Simulation summary

With LAK on r²SCAN geometries, we obtain for selenium-doped AlP (F-43m) with a dopant concentration of 3.8×10²⁰ atoms/cm³ (1.56% of the phosphorus replaced) (neutral dopants on a regular lattice, r2SCAN cell of the dopant-free crystal, SOC off) (remark: the same calculation in HSE06 missed its lab check) an optical effective mass (undoped host with as many electrons in rigid bands) of 0.419 m_e and a unscreened plasma energy (undoped host with as many electrons in rigid bands) of 1.12 eV.
With r²SCAN, we obtain for polar orthorhombic (Pca21) ZrO2 with C on 3.12% of the anion sites and compensating vacancies on 3.12% of the O sites (variable-cell relaxation to zero stress, Zr32C2O60 supercell) (remark: not checked against measurements) a mean optical permittivity of 5.30.
With HISS, we obtain for Lu_{Hf}–Lu_{Hf} in monoclinic HfO2 (P21/c) (N↑ − N↓ equivalent to 0 μB at q = 0 and 1 μB at q = -1, higher-lying local minimum at q = -1) (remark: one charge is never the lowest (negative U)) a mass-weighted displacement ΔQ between the charge states (0/-1) of 7.56 amu^½ Å and a largest displacement of an atom between the charge states (0/-1) of 1.49 Å.
Calculations on a Zn atom (bonded to 5 O at 1.95 to 2.45 Å) in gallium zinc oxide (amorphous, 2 Ga per 1 Zn) (pristine, quenched model 6) with HSE06 on r²SCAN geometries (remark: such values missed their lab check; a learned potential made the glass) yield a quadrupole coupling C_Q of ⁶⁷Zn of 25.8 MHz.
Calculations on a 2-atom Nb cluster on the bare TiC(100) surface (putative global minimum, unreacted with the surface) with RPBE (remark: the same calculation in r2SCAN+rVV10 missed its lab check) yield a binding energy per atom against isolated adatoms (positive if bound) of 0.44 eV, an energy to detach one atom as an isolated adatom of 0.89 eV, an energy per atom relative to the bulk metal of 1.67 eV and a binding energy per atom against free atoms (positive if bound) of 4.71 eV.
With r²SCAN+rVV10, we obtain for the band of the Si-N stretch of NH2 bonded to Si (2 modes per cell) at the reacting site after the step N-H* + HfCl4 → N-HfCl3* + HCl on Si(100)-(2×1), with one NH2 and one H on each dimer, and every NH2 on the same side of the row (1.2 nm² cell) (remark: the product may have lower forms) a harmonic wavenumber of the band's lowest mode of 792 cm-1 and a harmonic wavenumber of the band's highest mode of 806 cm-1.
Calculations on adsorbed N2H4 on Ru(0001) with preadsorbed C2H5 at 5.9 per nm² (1.02 nm² of surface per periodic cell) with optB88-vdW//rev-vdW-DF2 (remark: the same calculation in rev-vdW-DF2 missed its lab check on clean surfaces) yield an adsorption energy (negative if bound) of -0.52 eV and a change in adsorption energy from the clean surface (positive if weaker) of 1.16 eV.
With rev-vdW-DF2//r²SCAN+rVV10, we obtain for the reaction Hf(NMe2)4 → Hf(NMe2)3* + NMe2* (dissociative adsorption) on bare Ta(110) (1.23 nm² cell) (remark: not checked against measurements) an adsorption energy before reaction (negative if bound) of -2.85 eV, a reaction energy (from the separated reactants to the product) of -2.36 eV and a reaction energy (from the separated reactants to the product, at the best site found) of -3.08 eV.
With r²SCAN on r²SCAN+rVV10 geometries, we obtain for a Pbcn ZrO2 (011) slab in vacuum (7 cation layers) (pristine surface, indexed using lattice parameters 5.0, 5.6 and 5.2 Å) (remark: not checked against measurements; the Pbcn crystal isn't quite a minimum; it may have no barrier to the lower form; only metastable) a surface energy (mean of both faces) of 1.69 J/m².
Calculations on an H atom (neighbours Ga at 1.65 Å (which has 3 O), In at 2.09 Å (5 O); nearest O at 2.64 and 2.67 Å) at an O vacancy holding one H (charge +1; as H on metal; the missing O was bonded to 2 In, 1 Ga and 1 Zn; nearest metals Ga at 1.9 Å, In at 2.3 Å, Zn at 2.5 Å, In at 2.7 Å and In at 3.9 Å) in non-crystalline In–Ga–Zn oxide with [In]:[Ga]:[Zn] = 4:1:1 with r²SCAN (remark: such values missed their lab check, which had only other elements; a learned potential made the glass) yield a quadrupole coupling C_Q of ²H of 0.068 MHz and a field-gradient asymmetry η of 0.17.
Calculations on CF2CCHC(CF2)OH* → CF2CCHC(CF2)O* + H* on θ-CuAl2(101) (Al/Cu-terminated) with RPBE//rev-vdW-DF2 (remark: not checked against measurements) yield a reaction energy (each species adsorbed separately) of -0.77 eV.
Calculations on C_{O}–v_{O} in β-Ga2O3 (3-fold Ga-coordinated O site (mean distance 1.91 Å) and 4-fold Ga-coordinated O site (mean distance 2.01 Å), total magnetic moment 1 μB for q = -1 and 0 μB for q = -2, metastable configuration for q = -2) with DD-r²SCAN (remark: one charge is never the lowest (negative U); such values missed their lab check) yield a vertical photoionization energy (electron release from charge -2) of 1.96 eV.